HSE06 predicts that TiOsFeAl in F-43m (+2.4% biaxial strain in the (001) plane) has a magnetic moment per atom of 0.73 Bohr magnetons per atom. PET-OMat-S (machine-learned potential) gives tetragonal PbSn4Se5 in I4/m a bulk modulus B of 46 GPa. HISS gives trigonal CaSn2S3 in P-3m1 a bulk modulus B of 62 GPa. EAM (force field) gives orthorhombic TaW7 in Immm a Hill-averaged shear modulus GH of 144.0 GPa, a Hill-averaged Young's modulus of 371.2 GPa, a Voigt-Reuss-Hill Poisson ratio ν_VRH of 0.288, a longitudinal sound speed in the polycrystalline material of 5.054 km/s, an aggregate shear-wave velocity VS of 2.756 km/s and a θD^el of 362.7 K. r2SCAN predicts that rhombohedral Sc2SbSe in R-3m has an elastic modulus C13 of 55.33 GPa, an elastic modulus C33 of 123.6 GPa, an elastic modulus C44 of 62.72 GPa, a Voigt-Reuss-Hill Poisson ratio ν_VRH of 0.244, a longitudinal sound speed in the polycrystalline material of 5.139 km/s and an aggregate shear-wave velocity VS of 2.992 km/s. PBEsol predicts that CaRh2S6 in P-31m has a heat of formation of -0.63 eV atom⁻¹. HSE06 predicts that tetragonal SrAg4Sb4 in I4/m has a mean atomic volume of 29.2 Å3/atom. r2SCAN gives hexagonal Li3PdGa2Al3 in P-62m a mean atomic volume of 15.3 Å3/atom. HSE06+D3 predicts that monoclinic Ga2SeS in Cm has a bulk modulus B of 19 GPa. PBEsol+DMFT predicts that rhombohedral VHfTaS6 in R3 has a maximum dynamically screened moment of a d shell in the paramagnetic state of 1.823 μB, a highest instantaneous on-site magnetic moment of the d electrons of 2.302 μB and a quasiparticle mass enhancement of 3.276. HSE06 predicts that rhombohedral TiSi4C5 in R3m has a calculated band gap Eg of 1.76 eV. vdW-DF-C09 predicts that Fe6IrPtAl8 in I4/mmm has a calculated band gap Eg of 0.00 eV.